First-principles data

Q: What does DFT-PBEsol give for Mo2S3Te [P3m1] (-1.5% axial strain in the [0001] direction)?
A: The calculated E_g^dir is 0.987 eV.

Task: estimate the GLLB-SC result for Mg5ZnO6 [C2/m] (-3.6% uniaxial strain along [100]).
Answer: calculated E_g^dir 6.811 eV